First-principles data

germanium (Fd-3m), ordered substitutional alloy with Ga occupying 1/16 of the Ge sites, neutral Ge15Ga supercell, space group F-43m, (111)[11-2] shear, all other stress components relaxed
functional: r²SCAN
volume change (at 1.4% shear strain): 0.0 %
volume change (at 3.5% shear strain): 0.0 %
volume change (at 7% shear strain): 0.0 %
volume change (at 10.5% shear strain): -0.1 %
volume change (at 14% shear strain): -0.2 %
volume change (at 17.5% shear strain): -0.4 %

niobium mononitride (Fm-3m), stretched along [100] with all other stress components relaxed to a constant 4 GPa hydrostatic pressure, stress and strain in excess of their hydrostatic values
functional: r²SCAN
remark: in r2SCAN the structure is unstable, or nearly so, even before it's strained
volume change (at 15% tensile strain): 9.5 %
volume change (at 17.5% tensile strain): 11.0 %

dipalladium silicide (P-62m), Fe2P-type, uniaxial tension along [0001], other stress components relaxed
functional: r²SCAN
remark: past the first instability in r2SCAN
volume change (at 42.5% tensile strain): 20.0 %
volume change (at 45% tensile strain): 21.8 %
volume change (at 47.5% tensile strain): 23.5 %
volume change (at 50% tensile strain): 25.1 %

InAs (F-43m), in biaxial tension in (100), equal strains in the plane, free along its normal
functional: r²SCAN
volume change (at 12% biaxial strain): 6.8 %
volume change (at 14% biaxial strain): 7.1 %
volume change (at 16% biaxial strain): 7.1 %
volume change (at 18% biaxial strain): 6.1 %
volume change (at 20% biaxial strain): 3.9 %
volume change (at 21% biaxial strain): 2.2 %

zinc(II) sulfide (F-43m), under [110] uniaxial tensile stress
functional: r²SCAN
volume change (at 15% tensile strain): 4.2 %
volume change (at 17.5% tensile strain): 4.3 %
volume change (at 20% tensile strain): 4.4 %
volume change (at 22.5% tensile strain): 4.1 %
volume change (at 25% tensile strain): 3.7 %
volume change (at 27.5% tensile strain): 3.3 %

zirconium mononitride (Fm-3m), under [211] uniaxial tensile stress
functional: r²SCAN
volume change (at 1% tensile strain): 0.5 %
volume change (at 2.5% tensile strain): 1.2 %
volume change (at 5% tensile strain): 2.4 %
volume change (at 7.5% tensile strain): 3.7 %
volume change (at 10% tensile strain): 5.0 %
volume change (at 12.5% tensile strain): 6.3 %

Ti2AlN (P63/mmc), Mₙ₊₁AXₙ structure, (10-10) plane sheared along [-12-10], remaining stresses relaxed to zero
functional: r²SCAN
volume change (at 1.4% shear strain): 0.0 %
volume change (at 3.5% shear strain): 0.0 %
volume change (at 7% shear strain): 0.2 %
volume change (at 10.5% shear strain): 0.5 %
volume change (at 14% shear strain): 0.7 %
volume change (at 17.5% shear strain): 0.9 %

copper (Fm-3m), ordered substitutional alloy with La occupying 1/16 of the Cu sites, Cu15La, no net charge, symmetry Im-3m, stretched along [110], other stresses zero
functional: r²SCAN
volume change (at 1% tensile strain): 0.1 %
volume change (at 2.5% tensile strain): 0.3 %
volume change (at 3.8% tensile strain): 0.5 %
volume change (at 4.4% tensile strain): 0.5 %
volume change (at 5% tensile strain): 0.5 %
volume change (at 5.6% tensile strain): 0.6 %